In2TeSe [R3m] by optB88-vdW → lowest Γ-point phonon frequency excluding acoustic modes (imaginary reported as negative) 34.76 cm^-1